Formula  Space group  System  Theory  Interatomic separation r(Zr-N) for the 4 N atoms closest to Zr [angstrom]  Force constant k of the Zr–N stretch (4 nearest N atoms) [eV/Å²]
wurtzite InN  P63mc  Zr substituting for In (Zr_{In}), q = +1  r²SCAN  2.09  10.4